Simulation summary

formula	space group	case	experimental value	theory	K0 [GPa]
CLaRu	P4/nmm	-	-	PET-MAD-S 1.6 (machine-learned potential)	97
AlGaP₂	P4̄m2	+1% equibiaxial strain in (001)	-	PBEsol	83
TlSbTe2	R-3m	-	-	PBEsol	37
GeSi3	P-4m2	-0.8% biaxial strain in the (001) plane	-	PBEsol	92
Mg4SiGe	P4/mmm	-	-	PET-OMAD-S (machine-learned potential)	51
InN₃ScY	P3m1	-	-	PET-OMat-S+D3(BJ) (machine-learned potential)	176
NbTa₃	Fm3̄m	-	-	PBEsol	204
Heusler YCu2In	Fm-3m	-	-	PET-OMAD-S (machine-learned potential)	90
antifluorite Rb2S	Fm-3m	-	-	PBEsol	18
C₂HfTa	P4/mmm	superlattice with a 1 + 1 repeat	-	PBEsol	297
MoN₂Ta	Imm2	-	-	SevenNet-0 (machine-learned potential)	319
HfN₂Zr	P6̄m2	-	-	r²SCAN	267
Pd3Cu3Sn2	P-6m2	-	-	MACE-MPA-0 (machine-learned potential)	114
RbYS2	R-3m	-	-	PET-OMAD-S (machine-learned potential)	44
CrMo₃	Fm3̄m	-	-	PBEsol	276
HgMgSe₂	R3m	-	-	PET-OMAD-S (machine-learned potential)	47
wurtzite BeO	P63mc	at 6 GPa	BeO (P63mc) at ambient pressure: bulk modulus 220.1 GPa (298 K, isothermal)	PBEsol	239
CdTe (cadmium telluride)	Cmc2₁	-	CdTe (cubic, F-43m): bulk modulus 42.4 GPa (298 K)	PBEsol	41
hexagonal close-packed zinc	-	-	bulk modulus 72 GPa (293 K)	PBEsol	82
CaNSbSr₂	P4/mmm	-	-	PBEsol	53
NiRhAl2	P4/mmm	-	-	LDA	209
Al₂As₂InN	I4̄m2	-	-	PBEsol	85
2H-SnS2	P-3m1	-1.6% biaxial strain in the (0001) plane	unstrained SnS2 (P-3m1): bulk modulus 27.9 GPa	PBE+D3(BJ)	39
Sn3SiC4	P-43m	-	-	PET-OMAD-S (machine-learned potential)	148